DFT results

| crystal | space group | case | functional | result |
|---|---|---|---|---|
| Ge2Sc2Te5 | R3m, rhombohedral | P = 1 GPa | rev-vdW-DF2 | mean density of states in a window of roughly ±0.2 eV centred on EF 0.210 states/eV per atom |
| In2SeS | P-3m1, trigonal | +0.5% (0001) biaxial strain | rVV10 | calculated energy gap 0.35 eV |